Calculated properties

compound	space group	system	method	remark	result
zinc-blende germanium carbide	F-43m	-	WC	-	hole mass (harmonic mean over directions) 0.327 m_e
CdZnSSe	P3m1	+3% biaxial strain parallel to (11-20)	r²SCAN	-	hole mass (harmonic mean over directions) 0.381 m_e; energy relative to the unstrained cell 13.34 meV/atom; mean in-plane stress, positive in tension 3.075 GPa
ScAl2GaO6	R3	+3.38% [1-100]/[0001] shear strain	r²SCAN	doubtful	hole mass (harmonic mean over directions) 3.876 m_e
W3MoSe8	Imm2	-0.75% biaxial strain parallel to (010)	TPSS	-	hole mass (harmonic mean over directions) 0.903 m_e
Ga4Ge	R-3m	-	r²SCAN	doubtful: the gap is so narrow that the bands may be inverted	hole mass (harmonic mean over directions) 0.278 m_e
lutetium niobate	P2_1	-	LDA (VWN)	doubtful	hole mass (harmonic mean over directions) 2.061 m_e
LuBiIn2O6	P-3m1	-	PBEsol	-	hole mass (harmonic mean over directions) 1.587 m_e
Cd4S2SeTe	Cm	-	LDA	doubtful: the gap is so narrow that the bands may be inverted	hole mass (harmonic mean over directions) 0.136 m_e
rhodium trifluoride	R-3c	-	revPBE	-	hole mass (harmonic mean over directions) 2.752 m_e
cubic strontium chloride	-	lattice parameters set to BaCl2 values	PBEsol	-	hole mass (harmonic mean over directions) 1.201 m_e
Ga4Al4P7As	P3m1	-0.5% uniaxial deformation along [0001]	PBE+D3	-	hole mass (harmonic mean over directions) 0.289 m_e
LiSb3O8	P2_1/c	at a pressure of 3 GPa	PBEsol	-	hole mass (harmonic mean over directions) 1.523 m_e
Zn2SSe	P-4m2	+1% biaxial strain parallel to (001)	GLLB-SC	-	hole mass (harmonic mean over directions) 0.333 m_e
Tl2Te5	I4/m	-	PBE	-	hole mass (harmonic mean over directions) 0.267 m_e
HfPtS4	P2/m	+0.8% biaxial strain parallel to (001)	optB88-vdW	-	hole mass (harmonic mean over directions) 0.589 m_e; energy relative to the unstrained cell 0.884 meV/atom; mean in-plane stress, positive in tension 0.846 GPa
GaAl2N3	C222	-	LAK	-	hole mass (harmonic mean over directions) 0.673 m_e
weberite-type Y3TaO7	C222_1	-2% uniaxial deformation along [010]	optB88-vdW	-	hole mass (harmonic mean over directions) 1.954 m_e
NiBi2SiO6	R3	-	PBE+U	doubtful	hole mass (harmonic mean over directions) 1.384 m_e
LaLuTa2O8	C2	-1.2% biaxial strain parallel to (100)	r2SCAN+rVV10	doubtful	hole mass (harmonic mean over directions) 2.307 m_e
BaSrZr2O6	P4/mmm	at a pressure of 4 GPa	PBE	doubtful	hole mass (harmonic mean over directions) 1.239 m_e
Be5ZnO6	Cm	-	RPBE	doubtful	hole mass (harmonic mean over directions) 1.671 m_e
Sc5In2N7	C2/m	-	PBE	-	hole mass (harmonic mean over directions) 0.531 m_e
Al4P3As	Pmm2	-	r²SCAN	doubtful	hole mass (harmonic mean over directions) 0.349 m_e
tungsten trioxide	Cmcm	ε_biax = +2.4% in the (010) plane, all other strains zero	vdW-DF-cx	doubtful	hole mass (harmonic mean over directions) 1.681 m_e